DFT-LDA run on bilayer of H-MoSeTe (Se-Mo-Te from the bottom) in AbA CbC stacking, sites lettered from the bottom, anions in capitals (remark: not checked against measurements) finished: relative energy with respect to AbA BaB stacking = 45.46 meV per unit cell, interlayer gap Δz between the interfacial atomic planes = 3.330 Å, electrostatic potential difference (vacuum above minus vacuum below) = 1198.6 mV, rigid-layer shear mode frequency = 10.8 cm-1, rigid-layer compressional mode frequency = 23.4 cm-1
r²SCAN+rVV10 run on bilayer of H-WSeTe (Se-W-Te from the bottom) with its upper layer shifted 7/12 of the cell's long diagonal from AbA AcA stacking, sites lettered from the bottom, anions in capitals, AbA BaB is at 1/3 (remark: not checked against measurements) finished: relative energy with respect to AbA BaB stacking = 32.79 meV per unit cell, interlayer gap Δz between the interfacial atomic planes = 3.571 Å, electrostatic potential difference (vacuum above minus vacuum below) = 1371.7 mV
optB86b-vdW run on bilayer of H-WSTe (Te-W-S from the bottom) on H-WSTe (S-W-Te from the bottom) midway between AbA BaB and AbA CbC stacking, sites lettered from the bottom, anions in capitals (remark: not checked against measurements; sensitive to the choice of valence shells) finished: relative energy with respect to AbA BaB stacking = 41.92 meV per unit cell, interlayer gap Δz between the interfacial atomic planes = 3.748 Å